First-principles data

Ti6Ga2C (P4/mmm) by rMS-RPBEl => DOS near EF (about ±0.2 eV) 0.968 states/eV per atom
CsHf2N3 (P-3m1) by HSE => theoretical Eg^dir 2.788 eV
AgAcPb2Se4 (I4/mmm) by PBEsol+SOC (remark: doubtful: the gap is so narrow that the bands may be crossed or inverted) => theoretical E_gap 0.1 eV
RbCsSe (P4/nmm) by GGA-PBEsol => V/N 41 Å3/atom
SrGeNb2O8 (C2/m), (001) biaxial strain, ε = -1% by r²SCAN (remark: without LO-TO splitting) => highest Γ-point phonon frequency 918 cm⁻¹
SbNbO4 (P21/c) by N12 (remark: doubtful: it includes the strain energy of another functional's geometry) => formation energy from the elements -2.1 eV atom⁻¹
CsNaCdO2 (C2/m) by MACE-MPA-0 (machine-learned potential) => lowest zone-centre optic mode frequency (negative when imaginary) 37.72 cm⁻¹
PtAuNi2Si2 (P3m1) by AM05 => formation energy from the elements -0.4 eV atom⁻¹